Calculated properties

HSE06 ΔSCF on r²SCAN+rVV10 geometries run on clean (-111)-oriented monoclinic ZrO2 surface, surface Zr atom (bonded to 6 O, and to C of the adsorbate; 1.3 Å below the adsorbate-free surface's top heavy atom; one of 3 alike) beside intact adsorbed MgCp2, coverage 0.75 per nm² (remark: its lab check passed, but had no case like this; partly dissociated, with a bond stretched by over 18%; its calibration, in a metal, may not carry over; less sure for a transition metal in a compound) finished: EB(Zr 3d5/2) (adsorbate-free surface E_vac = 0, calibrated to one experimental line) = 186.77 eV